First-principles data

compound & space group & functional & D_calc [g/cc] & ΔE vs. competing phases [meV atom⁻¹] & energy of cohesion [eV/atom] \\
\hline
Ta2Te2O11 & No. 44 & r2SCAN & 4.74 & 85 & 5.30 \\